Calculated properties

We ran rev-vdW-DF2//r2SCAN+rVV10 on the reaction NH2(surface) + 1/2 Cl2(g) → Cl(surface) + 1/2 N2(g) + H2(g) on GaN(0001), with NH2 on three in four of the top Ga atoms and NH3 on the rest, after replacing 8.6 NH2 per nm² by Cl (1.05 nm² cell) (remark: not checked against measurements; the polar slab has an unscreened field) and found that its average reaction energy from zero to this coverage is -0.81 eV. We ran r2SCAN+rVV10 on the reaction HF(g) → F(surface) + 1/2 H2(g) on F/4H-SiC(11-20) at 18.6 F per nm², starting from the bare surface (cell area 1.07 nm²) (remark: this method missed its lab check on metals; a rebuilt layer, which a real surface needn't reach) and found that its average reaction energy from zero to this coverage is -1.44 eV. When the reaction 1/2 H2(g) → H(surface) on Ge(111):H (one H atop each top-layer Ge atom) at an added H coverage of 3.2 per nm² (cell area 1.25 nm²) is calculated with HSE06//r2SCAN+rVV10 (remark: r2SCAN+rVV10 missed its lab check on metals; a rebuilt layer, which a real surface needn't reach), the average reaction energy from zero to this coverage is 0.26 eV and the average ΔE of reaction over the coverage range from 1.6 per nm² to the present coverage is 0.12 eV. When the reaction NH3(g) → N(surface) + 3/2 H2(g) on rearranged form of bare C54-TiSi2(001), after adsorbing 15.3 N per nm² (1.57 nm² cell) is calculated with rev-vdW-DF2//r2SCAN+rVV10 (remark: not checked against measurements; a rebuilt layer, which a real surface needn't reach), the average reaction energy from zero to this coverage is -0.68 eV. We ran RPBE//r2SCAN+rVV10 on the reaction NH2(surface) + 1/2 F2(g) → F(surface) + 1/2 N2(g) + H2(g) on β-Si3N4(10-10) with 4.5 NH2 and 4.5 NH per nm², after replacing 4.5 NH2 per nm² by F (1.32 nm² cell) (remark: not checked against measurements) and found that its average reaction energy from zero to this coverage is -2.98 eV.